| formula | system | method | force pulling the S atom back toward the surface at 7.97 fs [eV/Å] | force pulling the S atom back toward the surface at 16.72 fs [eV/Å] | force pulling the S atom back toward the surface at 25.25 fs [eV/Å] | force pulling the S atom back toward the surface at 38.03 fs [eV/Å] | force pulling the S atom back toward the surface at 54.18 fs [eV/Å] | force pulling the S atom back toward the surface at 77.17 fs [eV/Å] |
|---|---|---|---|---|---|---|---|---|
| bare zinc-blende ZnS(110) | recoil ejection of S from the surface, kick along the outward normal to the S atom, which has 3 S-Zn bonds to the surface and lies 0.01 Å below the highest atom, 1.22 nm² cell at 0 K, one trajectory after a recoil of 7.819 eV | r²SCAN molecular dynamics | 2.63 | 3.70 | 3.67 | 2.32 | 1.26 | 0.83 |